First-principles data

We ran r2SCAN meta-GGA on AgZn4 (space group P21/m) and found that its rigidity modulus is 44 GPa and its Young's modulus of elasticity is 115 GPa.

We ran r2SCAN meta-GGA on Pt13Fe3 (001) (space group Amm2) and found that its surface energy σ is 1.68 J m⁻².

Experimentally, Cd4SiSe6 (Cc) has a band gap of 1.95 eV (monoclinic). When Cd4SiSe6 (space group Cc) is calculated with HSE06 hybrid DFT, the calculated band gap is 1.79 eV.

When Ba12Sm4Co5Al3O30 (space group P1) is calculated with r2SCAN meta-GGA, the rigidity modulus is 46 GPa and the Young's modulus of elasticity is 119 GPa.